Calculated properties

| Crystal | Space group | Case | Theory | Remark | Result |
|---|---|---|---|---|---|
| an Al vacancy near the interface of pseudomorphic Al0.25Ga0.75N on GaN(0001) | - | 6.1 Å into the Al0.25Ga0.75N from interface 2, the N face, (000-1), of GaN against Al0.25Ga0.75N, at a site bonded to 4 N | DFT-HSE06 | one site in one model; a metastable level; a broken-symmetry spin state; this method missed its lab check | transition level above valence band of GaN (+1/0) 0.64 eV; transition level below conduction band of GaN (+1/0) 2.57 eV; transition level above valence band of Al0.25Ga0.75N (+1/0) 0.91 eV; transition level below conduction band of Al0.25Ga0.75N (+1/0) 2.81 eV |
| α-quartz GeO₂ | #152 | Cl interstitial migration, path: the lowest for long-range travel along one line, charge +1 | DFT-PBEsol | not checked against measurements | lowest principal value of the saddle's elastic dipole less the ground state's orientation average (positive if it expands the crystal) -2.1 eV; middle principal value of the saddle's elastic dipole less the ground state's orientation average (positive if it expands the crystal) 3.2 eV; highest principal value of the saddle's elastic dipole less the ground state's orientation average (positive if it expands the crystal) 4.9 eV |
| zinc-blende InP | #216 | P antisite on the In site, total magnetic moment 1 μB for q = +1 and 0 μB for q = 0, metastable configuration at q = 0 | DFT-HSE06 | such energies were too low in their lab check | vertical photoionization energy (electron release from charge 0) 0.46 eV; vertical emission energy if radiative (hole capture at charge 0) 0.89 eV; vertical photoionization energy (hole release from charge +1) 1.34 eV |
| 4H-CSi | #186 | Ti dopant on a Si site next to a Cl dopant on a C site, 4H polytype, +3 charge state, at the C site with 4 Si neighbors at 1.89 Å and the Si site with 4 C neighbors at 1.88–1.89 Å | DFT-r2SCAN | such values missed their lab check | initial-state C 1s binding-energy shift from the perfect crystal (mean over 3 atoms 2.3 Å from the defect's centre) 0.83 eV; initial-state Si 2p binding-energy shift from the perfect crystal (mean over 3 atoms 3.0 Å from the defect's centre) 1.97 eV; initial-state C 1s binding-energy shift from the perfect crystal (mean over 5 atoms 3.4 Å from the defect's centre, the lower in value of 2 sorts there) 1.31 eV; initial-state C 1s binding-energy shift from the perfect crystal (one atom 3.4 Å from the defect's centre, the higher in value of 2 sorts there) 2.17 eV; initial-state Si 2p binding-energy shift from the perfect crystal (mean over 3 atoms 3.6 Å from the defect's centre) 1.14 eV; initial-state C 1s binding-energy shift from the perfect crystal (mean over 3 atoms 4.4 Å from the defect's centre) 1.33 eV |